Calculated properties

We ran HSE06 with spin–orbit coupling on the As-for-Si substitution in layer 1 of a-Ti₀.₆₂Si₀.₃₈/Si interface sample 2 (site 3, NN: 4 Ti + 3 Si) and found that its segregation energy relative to the bulk is -0.887 eV and its ΔΦ_Bn is -0.101 eV.
When substitutional Sb on Ge site 3 of plane 4, with 1 Ge and 3 Si nearest neighbors, in sample 4 of an amorphous Ti₀.₅₀(Si,Ge)0.50 contact to Si₀.₅Ge₀.₅ is calculated with r²SCAN (VASP, relaxed), the segregation energy relative to the bulk is -0.407 eV, the ΔΦ_Bn is -0.496 eV and the excess volume introduced by the dopant is 9.27 Å³.